formula; symmetry; case; method; result
Mg2Ir; I4/mmm; -; r2SCAN; "elastic modulus c11 179 GPa; elastic modulus c12 84.9 GPa; elastic modulus c13 67.4 GPa; elastic modulus c33 72.7 GPa; elastic modulus c44 82.3 GPa; elastic modulus c66 95.7 GPa"
Ta3InB2; P63/mmc; -; r2SCAN; mean interband ε″ (800–2500 nm) 28
ScPd3Sn; Cmcm; 119Sn Mössbauer spectrum; r2SCAN; "isomer shift (IS) at the Sn site relative to CaSnO3 or SnO2 1.40 mm/s; Sn quadrupole splitting -0.20 mm/s; V_zz at the Sn nucleus 2.31 ×10²¹ V/m²; (V_xx − V_yy)/V_zz at the Sn site 0.59"
Sc4Pd2In5; P2/m; -; r2SCAN; elastic modulus c46 0.5 GPa